Computed values

According to r2SCAN+rVV10, a GaSe-type In2SeTe homobilayer with Se-terminated inner faces, Te-terminated outer faces and In pairs mid-layer, sliding from the AbbA BccB to the AbbA CaaC stacking (sites labeled bottom to top, uppercase for anions and lowercase for cations) (remark: not checked against measurements) has a sliding energy barrier per unit area of 1.678 meV Å⁻², a maximum interfacial shear stress between the sliding layers of 355 MPa, a monolayer 2D elastic constant C11 of 54.2 N/m and a monolayer 2D elastic constant C12 of 15.0 N/m.